1. reconstructed clean monoclinic HfO₂(001) in which each replaced O then gave way to 2 Br, at 0.9 per nm², recoil ejection of Br from the surface, single trajectory, topmost Br bonded to 1 surface Hf atom and given 6.005 eV of kinetic energy along the outward normal, 1.06 nm² supercell, T = 0 K: r2SCAN molecular dynamics (remark: the fragment may still share charge with the slab where its flight was stopped) magnetic moment within the Br's atomic spheres (at 14.9 fs) 0.00 μB, magnetic moment within the Br's atomic spheres (at 30.66 fs) 0.00 μB, magnetic moment within the Br's atomic spheres (at 45.26 fs) 0.00 μB, magnetic moment within the Br's atomic spheres (at 63.26 fs) 0.00 μB, magnetic moment within the Br's atomic spheres (at 84.26 fs) 0.00 μB, magnetic moment within the Br's atomic spheres (at 111.26 fs) 0.20 μB